Compound; Space group; Case; Method; Theoretical VBM–CBM gap [eV]
TiSeTe; P-3m1; (0001) biaxial strain, ε = -2%; PBE+D3(BJ); 0.00